Calculated properties

Crystal; Symmetry; System; Theory; Remark; γ_surf [J m-2]
monoclinic BiSb₃Se₆; P2₁/m; (10-2) face; r2SCAN+rVV10; -; 0.25
Y3TiN4; Cmmm; (201) surface; r2SCAN meta-GGA; -; 0.96
sulvanite-type Cu3VTe4; P-43m; (100) surface; r2SCAN meta-GGA; may be polar; 0.51
orthorhombic Ni₃O(OH)₄; Pnma; (001) face; r2SCAN+U; -; 0.38
triclinic V₆O₁₁; P-1; (010) face; r2SCAN+rVV10; -; 1.31
cubic Sc₄RhIn; F-43m; (331) face; DFT (PBEsol); -; 1.42
monoclinic Y₄Ni₂GaGe₄; C2/m; (311) face, without spin polarization; r2SCAN meta-GGA; -; 1.24
orthorhombic Cu₂GeTe₂Se; Cmc2₁; (010) face; r2SCAN+rVV10; -; 0.41
Y7Cu2Te2; Imm2; (013) surface; r2SCAN+rVV10; -; 1.05
trigonal Mn₂Fe₃Al₄; P-3m1; (10-12) face; r2SCAN meta-GGA; -; 1.85
trigonal HfZr₃N₂; P-3m1; (20-21) face; r2SCAN meta-GGA; -; 1.62
rhombohedral HgCd₂O₃; R-3m; (10-14) face; r2SCAN meta-GGA; -; 0.53
CuAu-I-type Ga₂SbAs; -; (100) face; r2SCAN+rVV10; -; 0.72
Hf6CN2; P-31m; (11-21) surface; r2SCAN meta-GGA; -; 2.08
tetragonal AgCuHgSiTe₄; I-4; (110) face; r2SCAN meta-GGA; -; 0.36
Mg3OsO6; R-3; (3-1-21) surface; r2SCAN meta-GGA; -; 1.29
olivine-type Mg₂SnS₄; -; (121) face; r2SCAN meta-GGA; -; 0.53
CeGa2; P6/mmm; (11-22) surface; r2SCAN meta-GGA; -; 1.15
trigonal Sc₃Cu₂Ga; P-3m1; (0001) face; r2SCAN meta-GGA; -; 1.43
zircon-type NbBO₄; -; (112) face; r2SCAN meta-GGA; -; 0.97
In2Se3; Cc; (021) surface; r2SCAN+rVV10; -; 0.57
trigonal BaNi₂F₆; P-31m; (11-20) face; r2SCAN+U; -; 0.65
hexagonal YCo₃Ni₂; P6/mmm; (10-11) face; r2SCAN meta-GGA; -; 2.15
rhombohedral tin sesquioxide (Sn₂O₃); R-3; (0001) face; r2SCAN meta-GGA; -; 0.03
tetragonal Tb₅As₄S; I4/m; (310) face; r2SCAN meta-GGA; -; 0.74
rhombohedral Ti₃TaCo₈; R3m; (11-23) face; r2SCAN meta-GGA; -; 2.67
orthorhombic neodymium diantimonide (NdSb₂); Cmce; (201) face; r2SCAN+rVV10; -; 0.85
monoclinic CdSnSbP; Cc; (110) face; r2SCAN meta-GGA; may be polar; 0.53
hexagonal Hf₂MoAl₃; P6₃/mmc; (11-20) face; r2SCAN meta-GGA; -; 1.91
Ta4FeGa; P4/mcc; (001) surface; r2SCAN meta-GGA; -; 2.75
tetragonal Y₄Se₇; P-42m; (100) face; r2SCAN+rVV10; -; 0.71
trigonal barium zincate (BaZnO₂); P3₁21; (02-21) face; r2SCAN+rVV10; -; 1.07